Calculated properties

BaBeS2 (Ama2) by HSE → theoretical energy band gap 3.77 eV
Y2CuScTe5 (Cmc21) by HSE → theoretical energy band gap 0.53 eV
W2AgO2F9 (P2/c) by r²SCAN+rVV10 shifted to the HSE06 gap → zero-frequency electronic refractive index 1.71, ε∞ 2.93, refractive index at 589 nm 1.74, zero-frequency electronic birefringence Δn(0) 0.110, 589 nm birefringence 0.115, νd 44
X2-LSO by r²SCAN → stiffness matrix element C46 13.6 GPa
Pt4U3 (R-3) by r²SCAN → total magnetic moment per atom 1.12 μB per atom
LaKFr2F6 (Fm-3m) by r²SCAN → average QTAIM atomic volume of Fr 42.4 Å^3, average QTAIM atomic volume of K 18.4 Å^3, average QTAIM atomic volume of La 18.4 Å^3, average QTAIM atomic volume of F 18.5 Å^3
Sr2PO3N (Pnma) by r²SCAN → shear modulus 41.7 GPa, Young's modulus (Y) 108 GPa, Poisson's ratio (μ) 0.30, crystallographic density Dx 4.56 g/cm³, bulk modulus B 88.1 GPa, A^U 1.4
defect chalcopyrite cadmium indium selenide by r²SCAN+rVV10 → rate of change of the band gap with pressure -5.1 meV/GPa, theoretical band-gap deformation potential dE_g/d ln V 0.17 eV, theoretical V(∂Eg^dir/∂V) 0.17 eV, bulk modulus B 33.5 GPa
Rb2PuP2O8 (P-3) by r²SCAN → shortest P–O bond length 1.51 Å, shortest Pu–O bond length 2.24 Å, shortest Rb–O bond length 2.82 Å
Sr2Ag3Ga5 (P-4m2) by r²SCAN → optical dielectric constant (real part, 633 nm) -8.6, imaginary permittivity ε″ at 633 nm 17
Cs2NaMoCl6 double perovskite (Fm-3m) by HSE → theoretical energy band gap 3.61 eV
TaNbTe4 (P-6m2) by r²SCAN+rVV10 → saturation magnetization 0.12 T, degree of spin polarisation at the Fermi energy -20 %